Calculated properties

compound & symmetry & method & volume [Å³ per atom] \\
\hline
perovskite GaYO3 & No. 62 & r2SCAN & 11.0 \\